| Crystal | Space group | System | Method | Remark | Result |
|---|---|---|---|---|---|
| Ge1 Sn1 | P2, #3 | - | PBE | - | computed energy gap 0.00 eV |
| CdMg5Te6 | C2 | +2% uniaxial strain along [010], other dimensions held | LDA | - | mean nearest-neighbour distance 2.870 angstrom; minimum distance from Cd to its nearest neighbors 2.803 angstrom; maximum distance from Cd to its first-shell neighbors 2.807 angstrom |
| Mo4 S3 Se4 Te1 | Cm, #8 | +3% uniaxial deformation along [100], cell otherwise fixed | PBE+D3(BJ) | - | harmonic mean of the directional hole effective masses 1.138 m_e; energy difference ΔE with respect to the unstrained lattice 2.845 meV per atom; uniaxial stress (+ tensile, − compressive) 1.401 GPa |
| S1 Se1 Sn1 | - | two-dimensional structure | LDA | - | computed energy gap 0.00 eV |
| Hg1 S1 Se1 Zn1 | Pmm2, #25 | +3% biaxial strain parallel to (001) | r²SCAN | - | volume per atom 24.7 Å³ per atom |
| As3 In4 Sb1 | P3m1, #156 | -0.8% biaxial strain parallel to (0001) | PBEsol | - | energy difference ΔE with respect to the unstrained lattice 1.254 meV per atom; average in-plane stress (σxx + σyy)/2 (tensile > 0) -0.855 GPa |
| Ga1 In1 Se2 | - | two-dimensional structure, biaxially strained in plane by +1.5% | optB86b-vdW | doubtful | electron affinity (EA) 4.67 eV |
| LiFeP | P4/nmm | -3% uniaxial strain along [001] | PET-MAD-S 1.6 (machine-learned potential) | - | energy difference ΔE with respect to the unstrained lattice 4.033 meV per atom; uniaxial stress (+ tensile, − compressive) -3.315 GPa |